Simulation summary

InAsSSe2 (P3m1) / r2SCAN+rVV10 / crystal density 5.398 g/cm³ / nearest-neighbor distance averaged over all atoms 2.650 Å / unit-cell parameter a 3.823 Å / unit-cell parameter c 9.230 Å / mean bond length between the As site and its 6 nearest neighbours 2.690 Å
LaLiGa (P63/mmc) / DFT-PBEsol / crystal density 5.344 g/cm³ / nearest-neighbor distance averaged over all atoms 2.932 Å / unit-cell parameter a 4.810 Å / unit-cell parameter c 6.685 Å / mean bond length between the Li site and its 3 nearest neighbours 2.777 Å
rhombohedral Sb2SiTe4 (R-3m, #166), ordered, space group R-3m, 20% unlike pairs / r2SCAN+rVV10 / crystal density 6.245 g/cm³ / nearest-neighbor distance averaged over all atoms 2.968 Å / unit-cell parameter a 4.223 Å / unit-cell parameter c 80.80 Å
monoclinic ordered SrMg0.5Hg1.5 (Cm, #8) / DFT-r2SCAN / crystal density 7.761 g/cm³ / nearest-neighbor distance averaged over all atoms 3.059 Å / unit-cell parameter a 11.65 Å / cell length b 5.027 Å / unit-cell parameter c 7.967 Å / β angle of the conventional unit cell 132.7 °